DFT results

| formula | space group | case | method | ΔE_sub [eV] |
|---|---|---|---|---|
| LiVN2 | I-42d, #122 | mercury substituting for lithium, 1-in-8 replacement | MACE-MPA-0+D3(BJ) (machine-learned potential) | 3.06 |